First-principles data

rhombohedral AuSn2Sb (No. 166) (+3% (0001) biaxial strain) was studied in r²SCAN, where its calculated E_gap equals 0.00 eV. monoclinic Rb5Na3S4 (No. 6) was studied in HSE06, where its calculated E_gap equals 2.74 eV. TaW3Mo2 (Cmm2) was studied in r²SCAN, where its calculated E_gap equals 0.00 eV. rhombohedral Zn5S4Te (No. 160) was studied in M06, where its calculated E_gap equals 1.65 eV. orthorhombic In4GaSb5 (No. 44) was studied in SCAN+rVV10, where its calculated E_gap equals 0.00 eV. In experiments on Ga0.2In0.8Sb (alloy, F-43m), the band gap is 0.23 eV (polycrystal, 300 K, electrical and optical). Within HSE06+D3(BJ), trigonal ZrNb2ReS8 (No. 156) is found to have a calculated E_gap of 0.00 eV. Within HSE06, hexagonal CsSrCO3F (No. 187) ((11-20) plane strained biaxially by +1.5%, remaining dimensions unchanged) is found to have a calculated E_gap of 5.95 eV. Within GW (G0W0@HSE06), orthorhombic LiGaSeS (No. 24) (+1.5% (001) biaxial strain) is found to have a calculated E_gap of 4.43 eV. Within optB88-vdW, tetragonal RuNiSi2 (No. 99) is found to have a calculated E_gap of 0.00 eV. Within GGA-PBEsol, orthorhombic Cs2AuCl (No. 63) (+1.2% (001) biaxial strain) is found to have a calculated E_gap of 0.40 eV. Within DD-r²SCANH, orthorhombic TiSi3C4 (No. 25) (+0.5% (001) biaxial strain) is found to have a calculated E_gap of 2.28 eV. Within DD-r²SCANH, KBiTi2O6 (P4mm) is found to have a calculated E_gap of 4.37 eV. In experiments on K0.5Bi0.5TiO3 (alloy, P4mm), the optical gap is 3.01 eV (ceramic, direct-gap Tauc plot, UV-visible Tauc plot).